Simulation summary

tantalum diboride [P6/mmm, #191], interstitial Be (Be_i) diffusion; DFT-r2SCAN; local magnetic moment on Be in the most stable configuration: 0 μB; defect-induced volume change upon relaxation, lowest-energy state: 14.0 Å3; shortest Be-B distance in the lowest-energy state: 1.88 angstrom